DFT results

rMGGAC predicts that NaFeO6I (space group P312) (at 5 GPa) has an onset of strong absorption (10 per μm) of 2.572 eV, a reflectance at 589 nm of 17.34 %, a refractive index at 589 nm of 2.427, an extinction coefficient at 589 nm of 0.000, a refractive index at 193 nm of 1.514 and an extinction coefficient at 193 nm of 0.879.
PBEsol gives Hf2 Si4 Ta1 Ti1 (space group No. 47) an energy of formation of -0.5 eV per atom.